Calculations on VTiSi4 (space group Amm2) with PET-OMat-S (machine-learned potential) yield a cell volume per atom of 13.7 A^3/atom.

Calculations on Li4NCl (space group R-3m) with GGA-PBEsol yield a cell volume per atom of 12.3 A^3/atom.